First-principles data

According to DD-r²SCANH, InGaAl2P4 (space group P-42m) (uniaxial strain ∥ [001]: +2.4%, transverse dimensions constant) has a theoretical smallest direct gap of 2.305 eV.
According to PET-MAD-S 1.6 (machine-learned potential), CdIn4As4Se (space group R3m) has a C44 of 18.42 GPa, a Poisson's ratio (Voigt–Reuss–Hill average) of 0.322, a longitudinal sound velocity vl (polycrystalline) of 3.862 km s⁻¹, a shear sound speed (polycrystalline) of 1.978 km s⁻¹ and a Debye temperature from elastic wave velocities of 215.9 K.
According to PBEsol, Au2NiIn (space group I4/mmm) has an in-plane ρ0 × λ (⊥ c) of 8.358 10⁻¹⁶ Ω m² and a ρ × λ parallel to the c axis of 7.233 10⁻¹⁶ Ω m².
According to MACE-MPA-0 (machine-learned potential), LaPtBN (space group P4/nmm) has a bulk modulus B0 of 141 GPa.
According to HSE06, SrThBr6 (space group R-3) ((0001) in-plane biaxial strain of +2%, no out-of-plane cell relaxation) has a theoretical electronic band gap of 5.50 eV.
At the PBE0 level, ordered CdSe0.5Te0.5 (space group P-4m2) (-1.5% axial strain in the [001] direction) shows a theoretical electronic band gap of 1.78 eV.
At the HSE12 level, GaAl2BP4 (space group R3m) shows a theoretical electronic band gap of 2.00 eV.
According to MACE-MPA-0 (machine-learned potential), CaAuSi2 (space group P63/mmc) has a formation enthalpy of -0.28 eV atom⁻¹.
At the r2SCAN level, CaZrB4 (space group P6/mmm) shows an electron-phonon resistivity at 300 K of 16.8 μΩ·cm.
At the LDA level, sodium azide (space group C2/m) shows a volume of 12.8 Å³ per atom.
According to BEEF-vdW, MoCo (space group P4/mmm) (biaxial ε∥ = +2%, (001) plane) has a volume of 13.3 Å³ per atom.
According to PBEsol, WCuAl4 (space group I4/mmm) has a volume of 17.5 Å³ per atom.
According to r2SCAN, OsRuSe4 (space group P21/c) has a volume of 17.8 Å³ per atom.
At the LDA level, InAl2N3 (space group I-4m2) (at 10 GPa) shows a theoretical smallest direct gap of 1.952 eV.
At the revM06 level, strontium phosphide (space group P-3m1) shows a theoretical smallest direct gap of 2.842 eV.
According to r2SCAN, CoCu5 (space group P4/mmm) (+0.75% axial strain in the [001] direction) has a length of lattice vector a of 2.482 Å, a c-axis lattice parameter of 11.09 Å, a mass density of 9.150 g cm⁻³, an average distance from each atom to its closest neighbor of 2.482 Å, a smallest first-neighbour distance of cobalt of 2.482 Å and a first-shell Co bond distance (max.) of 2.556 Å.
At the HSE06 level, Sr8Co3Ru (space group Pm-3m) (on the lattice of Sr8RuIr3) (remark: doubtful) shows a magnetization M of 0.47 μB/atom.
According to r²SCAN+D3(BJ), ReMo3Se8 (space group P-6m2) has a volume of 20.4 Å³ per atom.
According to GW (G0W0@PBE), HgBe3S2Se2 (space group Pmm2) (biaxial ε∥ = +1.6%, (001) plane) has a theoretical electronic band gap of 2.53 eV.
According to r2SCAN, Ba2ZnTe2F2 (space group P-4m2) ([001], [100] shear strain component = +3.38%) has a frequency of the lowest Γ-point optical mode (negative values denote imaginary frequencies) of 61.96 cm^-1, an orientationally averaged electronic relative permittivity εr,∞ of 5.203 and a directionally averaged long-wavelength refractive index of 2.281.
According to HSE06, NbNi2In (space group P4/mmm) has a theoretical electronic band gap of 0.00 eV.
According to PBEsol, BaSrW2O8 (space group I-4m2) has an εs of 7.3.
According to PBEsol, ZrCuIn (space group P63/mmc) has an in-plane ρ0 × λ (⊥ c) of 25.93 10⁻¹⁶ Ω m², a ρ × λ parallel to the c axis of 34.94 10⁻¹⁶ Ω m², a Poisson's ratio (Voigt–Reuss–Hill average) of 0.334, a longitudinal sound velocity vl (polycrystalline) of 4.632 km s⁻¹, a shear sound speed (polycrystalline) of 2.311 km s⁻¹ and a Debye temperature from elastic wave velocities of 295.2 K.
According to r2SCAN, KRbTl2O2 (space group Cm) (biaxial ε∥ = -1.6%, (010) plane) (remark: without LO-TO splitting) has a highest Γ-point phonon frequency of 377 cm^-1.